Simulation summary

| crystal | functional | remark | reaction energy for dissociation at 0 K [eV] |
|---|---|---|---|
| gas-phase dissociation MnCp(CO)2(N2)⁺ → MnCp(CO)(N2) + CO⁺ | ωB97M-V//ωB97X-D3(BJ) | not checked against measurements; the double hybrid and the other functionals disagree; a ground state's spin is unsure | 8.87 |